{"compound": "In2PSb", "space_group": "R3m", "system": "at 3 gigapascals", "method": "PBEsol", "average DOS within approximately ±0.2 eV of the Fermi level [states/eV per atom]": 0.044}
{"compound": "CsRb3AuICl2", "space_group": "Pm", "method": "PBEsol+D3(BJ)", "remark": "doubtful", "electron band mass [m₀]": 0.78}
{"compound": "NaNbF6", "space_group": "Fm-3m", "system": "lattice fixed to that of InNbF6", "method": "AM05", "theoretical direct gap E_g,dir [eV]": 5.537}
{"compound": "Ni8Sn", "space_group": "I4/mmm", "method": "r2SCAN+rVV10", "ΔE_f [eV/atom]": 0.0}
{"compound": "RuCoAl2", "space_group": "Cmmm", "method": "MACE-MPA-0 (machine-learned potential)", "min. optical phonon freq. at Γ (imag. as negative) [cm^-1]": 157.4}
{"compound": "Mg5S4Se", "space_group": "I4/mmm", "method": "r2SCAN", "min. optical phonon freq. at Γ (imag. as negative) [cm^-1]": 83.24, "lattice thermal conductivity (κ_xx + κ_yy + κ_zz)/3 at 300 K [W/m·K]": 7.644, "300 K lattice thermal conductivity (LTC) transverse to the c axis [W/m·K]": 8.775, "isotropic average of the lattice thermal conductivity tensor at 300 K in the absence of isotopic disorder [W/m·K]": 7.827}
{"compound": "F", "space_group": "I4/m", "system": "at 0.5 gigapascals", "method": "r2SCAN+D3(BJ)", "remark": "doubtful", "theoretical direct gap E_g,dir [eV]": 4.112}
{"compound": "LaIBr2", "space_group": "Cmc21", "system": "+1% uniaxial strain along [100]", "method": "r2SCAN+D3(BJ)", "elastic strain energy [meV atom⁻¹]": 0.509, "uniaxial stress (+ tensile, − compressive) [GPa]": 0.469}